Computed values

| formula | space group | functional | daylight transmittance of a 10 nm film [%] |
|---|---|---|---|
| ClPtTe | P42/mmc, no. 131 | r2SCAN+rVV10 | 48 |
| Ba2IrNSb | P4/mmm, no. 123 | r2SCAN+rVV10 | 51 |
| calcium magnesium nitride (Ca2MgN) | R-3m, no. 166 | r²SCAN | 59 |
| iridium boride (IrB3) | P63/mmc, no. 194 | r²SCAN | 49 |
| tantalum selenide (TaSe5) | Cmcm, no. 63 | r2SCAN+rVV10 | 50 |
| AsSY | I4/mmm, no. 139 | r²SCAN | 59 |
| Ir2Te2BrCl | Pmm2 | r2SCAN+rVV10 | 52 |
| YCrB4-type AlB4Tm | - | r²SCAN | 37 |
| silver copper tin sulfide (AgCuSn2S4) | Fmm2, no. 42 | r²SCAN | 59 |
| intermetallic Mg2Pt2Al | Immm, no. 71 | r²SCAN | 45 |
| intermetallic MgBi | C2/m, no. 12 | r2SCAN+rVV10 | 37 |
| LaOS2Te | P4/nmm, no. 129 | r²SCAN | 54 |